Simulation summary

| Formula | Space group | measured | Theory | Theoretical bandgap [eV] |
|---|---|---|---|---|
| PbS2 | I4/mcm | - | DFT-r2SCAN | 0.28 |
| CsY(CO3)2 | R-3m | - | DFT-HSE06 | 5.78 |
| Sr2HgS3 | C2/m | - | DD-RSH-CAM with spin-orbit coupling | 4.20 |
| Ga2Se3 | C2/m | Ga2Se3 (β, Cc): band gap 2.04 eV (77 K, indirect, electroabsorption) | r2SCAN+D4 | 0.47 |
| ZrReSi | P-62m | - | DFT-r2SCAN | 0.00 |
| skutterudite Sn3Ir2Se3 | - | - | DD-r2SCANH with spin-orbit coupling | 1.06 |
| Cs2SnICl3 | Aem2 | - | DD-r2SCANH with spin-orbit coupling | 2.84 |
| BaPbSi2O6 | Cmcm | - | an optimally tuned hybrid with spin-orbit coupling | 6.14 |